Computed values

Task: estimate the DFT (r2SCAN) result for S substituting for Se (site 2 of 3) in HgZn2Se3 (space group Cc) (1 in 18).
Answer: lattice constant a 7.109 Å, lattice constant b 12.37 Å, lattice constant c 7.091 Å, mean distance from the doped site to its 4 nearest neighbours 2.423 Å and change in volume per atom -0.782 %